DFT results

[Sb(H2SiO4)(OH)2(H2O)]⁻ anion in water, seesaw, singlet, ligand bound by 1 O, protonated at O ×2; ligand, in any protonation state: silicate
functional: ωB97M-V/SMD//B3LYP-D4 with no outer waters
WBI(Sb–O_ligand): 0.67
minimum antimony–hydroxide Wiberg bond index: 0.65
largest Sb–hydroxide Wiberg bond order: 0.68
antimony–water Wiberg bond order (WBO): 0.14